Calculated properties

At the r2SCAN level, Sc$_{5}$Mg$_{2}$Ir$_{2}$In (P4/mbm) shows an imaginary part of the interband dielectric function at 3 eV of 12 and an imaginary part of the interband dielectric function at 5 eV of 9.3. At the r2SCAN level, ScHfSb (I4/mmm) shows an imaginary part of the interband dielectric function at 0.5 eV of 56, an imaginary part of the interband dielectric function at 0.75 eV of 39, an imaginary part of the interband dielectric function at 1 eV of 20, an imaginary part of the interband dielectric function at 1.25 eV of 16, an imaginary part of the interband dielectric function at 1.5 eV of 16 and an imaginary part of the interband dielectric function at 2 eV of 15. At the r2SCAN level, CuZr2B2 (Cmmm) shows an imaginary part of the interband dielectric function at 3 eV of 15 and an imaginary part of the interband dielectric function at 5 eV of 10. According to r2SCAN+rVV10, SrSn$_{2}$P$_{2}$ (P-3m1) has an imaginary part of the interband dielectric function at 0.5 eV of 0.02, an imaginary part of the interband dielectric function at 0.75 eV of 0.23, an imaginary part of the interband dielectric function at 1 eV of 0.55, an imaginary part of the interband dielectric function at 1.25 eV of 1.1, an imaginary part of the interband dielectric function at 1.5 eV of 3.7 and an imaginary part of the interband dielectric function at 2 eV of 5.5. At the r2SCAN level, HfNiPtIn (F-43m) shows an imaginary part of the interband dielectric function at 3 eV of 11 and an imaginary part of the interband dielectric function at 5 eV of 13. At the r2SCAN level, Ca$_{2}$MgPd$_{3}$Sb$_{4}$ (P-4m2) shows an imaginary part of the interband dielectric function at 3 eV of 11 and an imaginary part of the interband dielectric function at 5 eV of 7.5. According to r2SCAN+rVV10, CoPdSe$_{4}$ (P2/m) has an imaginary part of the interband dielectric function at 0.5 eV of 29, an imaginary part of the interband dielectric function at 0.75 eV of 34, an imaginary part of the interband dielectric function at 1 eV of 39, an imaginary part of the interband dielectric function at 1.25 eV of 27, an imaginary part of the interband dielectric function at 1.5 eV of 23 and an imaginary part of the interband dielectric function at 2 eV of 24. According to r2SCAN, Sr2Cu4Al5 (Fmmm) has an imaginary part of the interband dielectric function at 3 eV of 11 and an imaginary part of the interband dielectric function at 5 eV of 4.7. According to r2SCAN, MgPdAuGa (F-43m) has an imaginary part of the interband dielectric function at 3 eV of 13 and an imaginary part of the interband dielectric function at 5 eV of 5.2. At the r2SCAN level, Nb3Mo2Ru (P4/mmm) shows an imaginary part of the interband dielectric function at 0.5 eV of 46, an imaginary part of the interband dielectric function at 0.75 eV of 49, an imaginary part of the interband dielectric function at 1 eV of 47, an imaginary part of the interband dielectric function at 1.25 eV of 43, an imaginary part of the interband dielectric function at 1.5 eV of 55 and an imaginary part of the interband dielectric function at 2 eV of 35. At the r2SCAN level, PdAuSn$_{4}$ (P4/mmm) shows an imaginary part of the interband dielectric function at 0.5 eV of 47, an imaginary part of the interband dielectric function at 0.75 eV of 43, an imaginary part of the interband dielectric function at 1 eV of 28, an imaginary part of the interband dielectric function at 1.25 eV of 31, an imaginary part of the interband dielectric function at 1.5 eV of 43 and an imaginary part of the interband dielectric function at 2 eV of 17. According to r2SCAN, CuInGa$_{3}$ (P2$_{1}$/m) has an imaginary part of the interband dielectric function at 3 eV of 9.8 and an imaginary part of the interband dielectric function at 5 eV of 3.1. According to r2SCAN, Sc$_{8}$CS$_{4}$ (R-3m) has an imaginary part of the interband dielectric function at 3 eV of 6.0 and an imaginary part of the interband dielectric function at 5 eV of 6.0. At the r2SCAN level, BaCo2Ga9 (P6/mmm) shows an imaginary part of the interband dielectric function at 0.5 eV of 13, an imaginary part of the interband dielectric function at 0.75 eV of 12, an imaginary part of the interband dielectric function at 1 eV of 21, an imaginary part of the interband dielectric function at 1.25 eV of 31, an imaginary part of the interband dielectric function at 1.5 eV of 46 and an imaginary part of the interband dielectric function at 2 eV of 34. According to r2SCAN, TiNbRu$_{2}$ (P4/mmm) has an imaginary part of the interband dielectric function at 3 eV of 30 and an imaginary part of the interband dielectric function at 5 eV of 17. According to r2SCAN, Mg$_{2}$ScHf$_{3}$N$_{6}$ (C2/m) has an imaginary part of the interband dielectric function at 3 eV of 0.90 and an imaginary part of the interband dielectric function at 5 eV of 4.2.